First-principles data

| formula | case | method | remark | cell length along the metal-oxygen chain axis [Å] | halogen-bridged lattice constant [Å] | thickness t between the top and bottom planes of atoms [Å] | dimerization amplitude Δd, long minus short M–M distance across the halogen bridges [Å] | 2D stress σ along the M–O–M chain axis, positive for tension [N/m] | 2D stress along the halogen-bridged axis, positive if tensile [N/m] |
|---|---|---|---|---|---|---|---|---|---|
| monolayer NbOCl₂ in the NbOI₂ structure | under -2% biaxial strain, relaxed from a polar initial structure | r2SCAN+rVV10 | not checked against measurements; it has no polar well | 3.788 | 6.547 | 3.93 | 0.766 | -2.73 | -1.60 |